Formula & Space group & Functional & Remark & Result \\
\hline
orthorhombic Y$_5$NiGaPb & Fmmm & DFT (r2SCAN) & the magnetic order is undecided & largest atomic moment 0.08 μB; magnetisation 0.01 T; size of the spin polarisation at Fermi level 0.0 %; lead of parallel spins over the best other order 2 meV per magnetic atom \\
orthorhombic PrFe$_4$Si$_2$ & Cmmm & DFT (PBE) & 4f moments left out & largest atomic moment 1.66 μB; magnetisation 0.00 T; size of the spin polarisation at Fermi level 0.0 %; lead of parallel spins over the best other order -14 meV per magnetic atom \\
Cs3CoO3I & P21/m & r2SCAN+U+rVV10 & - & largest atomic moment 2.07 μB; magnetisation 0.00 T; lead of parallel spins over the best other order -24 meV per magnetic atom \\
MgVO3 & R3c & DFT (r2SCAN) & - & largest atomic moment 0.77 μB; magnetisation 0.24 T \\
trigonal EuGaGe & P$\bar{3}$m1 & DFT (r2SCAN) & - & largest atomic moment 6.80 μB; magnetisation 0.00 T; size of the spin polarisation at Fermi level 0.0 %; lead of parallel spins over the best other order -12 meV per magnetic atom \\
FeSbO4 & Pmn21 & r2SCAN+U & - & largest atomic moment 3.84 μB; magnetisation 0.00 T; lead of parallel spins over the best other order -197.1 meV per magnetic atom \\
rhombohedral LiCrVTe$_3$ & R3c & r2SCAN+rVV10 & - & largest atomic moment 3.43 μB; magnetisation 0.52 T; size of the spin polarisation at Fermi level 99 %; lead of parallel spins over the best other order 50 meV per magnetic atom \\
triclinic V$_5$O$_{12}$ & P$\bar{1}$ & DFT (r2SCAN) & - & largest atomic moment 0.72 μB; magnetisation 0.06 T; lead of parallel spins over the best other order 1 meV per magnetic atom \\
BaMnO(BO3) & Pnma & r2SCAN+U+rVV10 & the magnetic order is undecided & largest atomic moment 3.28 μB; magnetisation 0.53 T; lead of parallel spins over the best other order 0.0 meV per magnetic atom \\
tetragonal Rb$_7$Mn$_2$F$_{11}$ & I4/mmm & DFT (r2SCAN) & - & largest atomic moment 4.18 μB; magnetisation 0.00 T; lead of parallel spins over the best other order -44 meV per magnetic atom \\
tetragonal Ni$_4$BeAl & P4/mmm & DFT (r2SCAN) & - & largest atomic moment 0.37 μB; magnetisation 0.00 T; size of the spin polarisation at Fermi level 0.0 %; lead of parallel spins over the best other order -2 meV per magnetic atom \\
cubic GdZn$_3$ & Pm$\bar{3}$m & DFT (r2SCAN) & - & largest atomic moment 7.39 μB; magnetisation 0.00 T; size of the spin polarisation at Fermi level 0.0 %; lead of parallel spins over the best other order -98 meV per magnetic atom \\
tetragonal FeO$_2$ (iron dioxide) & P4$_2$/mnm & r2SCAN+U & - & largest atomic moment 3.28 μB; magnetisation 0.00 T; lead of parallel spins over the best other order -101.2 meV per magnetic atom \\
hexagonal TiCrAlC & P$\bar{6}$m2 & DFT (r2SCAN) & - & largest atomic moment 1.47 μB; magnetisation 0.00 T; size of the spin polarisation at Fermi level 0.0 %; lead of parallel spins over the best other order -23.9 meV per magnetic atom \\
rhombohedral Mn$_2$InO$_4$ & R3m & r2SCAN+U & - & largest atomic moment 4.03 μB; magnetisation 0.00 T \\
tetragonal CrRuSbO$_6$ & P4$_2$nm & DFT (r2SCAN) & - & largest atomic moment 2.32 μB; magnetisation 0.12 T; lead of parallel spins over the best other order -103 meV per magnetic atom \\